Ti$_{4}$CoCu$_{3}$ in P4mm, magnesium substitutional on titanium (Mg$_{\mathrm{Ti}}$) (site 1 of 3), 1 in 16 by DFT-r2SCAN => substitutional energy 0.61 eV
Sr$_{3}$Hg$_{2}$Ge$_{2}$ in Immm by LDA (VWN) => calculated bandgap energy 0.00 eV
Ge$_{2}$C$_{3}$ in Cm by RPA@r2SCAN => formation energy 0.57 eV per atom
ScGeBiTe$_{4}$ in R3m by vdW-DF2 (remark: doubtful) => electron effective mass m* 0.68 m_e
Sr$_{2}$Ir$_{4}$InSb$_{3}$ in C222, germanium substitutional on antimony (Ge$_{\mathrm{Sb}}$) (4-fold site), 1 in 9 by SOGGA11 => electronic DOS in a window of about ±0.4 eV centered on the Fermi energy 0.555 states/eV per atom
MgPt2Si2 in C2/m, (010) surface, 6.8 Å film by DFT-PBEsol => workfunction 4.66 eV
V$_{2}$MoMn in Fm-3m by DFT-HSE06 => electronic DOS in a window of about ±0.4 eV centered on the Fermi energy 0.524 states/eV per atom
GeTiTe3, neutral Ti vacancy in a sheet, 30-atom cell by r2SCAN+D3(BJ) => electronic DOS in a window of about ±0.4 eV centered on the Fermi energy 0.415 states/eV per atom, spin polarization near the Fermi level 43.01 %, total spin moment per cell 2.001 Bohr magnetons, largest on-site spin moment 0.655 Bohr magnetons